DFT results

ReSSe (space group P-3m1, no. 164), on the lattice of NbSSe | PW91 | mean density of states in a window of roughly ±0.2 eV centred on EF 1.081 states/eV per atom
BaGe (space group P6_3/mmc, no. 194), started as NiAs type | LDA | mean density of states in a window of roughly ±0.2 eV centred on EF 0.969 states/eV per atom | ⟨vF⟩ 4.295 10⁵ m/s | energy relative to the Cmcm phase 588.5 meV atom⁻¹
Cu2AuSn (space group Fm-3m, no. 225), on the lattice of Cu2NiSn | WC | mean density of states in a window of roughly ±0.2 eV centred on EF 0.209 states/eV per atom | ⟨vF⟩ 12.42 10⁵ m/s
CoCu (space group P-6m2, no. 187), +2.25% biaxial strain in the (10-10) plane, other dimensions held | PBEsol | mean density of states in a window of roughly ±0.2 eV centred on EF 1.031 states/eV per atom | ⟨vF⟩ 3.136 10⁵ m/s | spin polarization near EF -66.07 % | highest spin magnetic moment among all atomic sites 1.615 μ_B | half-trace of the in-plane stress tensor (compression negative) 8.669 GPa